According to r²SCAN, the platinum silicide PtSi (space group P212121) has a magnetic moment of 0.00 Bohr magnetons per atom.

According to r2SCAN+rVV10, Sb8O9 (space group R3m) has a magnetic moment of 0.00 Bohr magnetons per atom.